compound, method, remark, result
bimolecular gas-phase exchange Rh(CH₂CHCH₂)₃ + Al(CH₃)₃ → Rh(CH₂CHCH₂)₂(CH₃) + Al(CH₂CHCH₂)(CH₃)₂, r²SCAN-D4//ωB97X-D3(BJ), not checked against measurements, ΔH_rxn at 298 K 63.1 kJ/mol
gas-phase reaction SiCl3OC(CH3)(CHC(CH3)(O)) → SiCl3OC(CH3)(CHCO) + CH3, ωB97M-V//PBE0-D3(BJ), not checked against measurements, enthalpy of reaction at 298 K 378.8 kJ/mol